{"compound": "bare (0001) face of ruthenium", "system": "reaction Ru(EtCp)2 → C14H17Ru* + H* (by C-H scission; Ru(EtCp)2 = bis(ethylcyclopentadienyl)ruthenium) at a full inhibitor layer of 2,2,6,6-tetramethyl-3,5-heptanedione (enol) (bound by Hthd → C11H19O2* + ½ H2; 1.9 per nm²), less one molecule per cell,, 1.57 nm² of surface per supercell", "method": "r2SCAN+rVV10", "remark": "the inhibitors move aside, over an unknown barrier", "TS bond length of the reacting C–H pair [Å]": 1.46, "TS bond length of the reacting H–Ru pair [Å]": 1.64, "TS bond length of the reacting C–Ru pair [Å]": 2.12}